Formula & Symmetry & Case & Theory & Remark & Result \\
\hline
wurtzite AlN & P63mc & Be on Al's site next to Mg on Al's site, charge -1, spin 1/2, about Cs symmetry, nucleus: N with 3 Al at 1.84 to 1.87 Å and 1 Mg at 2.01 Å, 3.38 Å from the atom with the most spin, mean of 2 alike & DD-PBE0 on HSE06 geometries & the sign means little, as η is near 1 & ¹⁴N nuclear quadrupole coupling constant -0.48 MHz \\
h-boron nitride & P6$_3$/mmc, hexagonal & aluminum replacing boron next to carbon replacing boron, at the measured lattice, charge 0, spin 1/2, about C1 symmetry, nucleus: N with 1 C at 1.43 Å and 2 B at 1.45 to 1.49 Å, 1.43 Å from the atom with the most spin & r2SCAN on HSE06 geometries & - & ¹⁴N nuclear quadrupole coupling constant 2.47 MHz; Voronoi spin population of the atom 0.016 electrons \\